When Ti diffusion along the Σ3 (112)[1-10] symmetric tilt grain boundary in bcc W is calculated with DFT-r2SCAN (remark: this method missed its lab check), the energy of substitutional Ti above the most favourable Ti configuration there is 0.00 eV and the E(Ti_W + V_W pair) − E(most stable Ti state there) is 3.06 eV.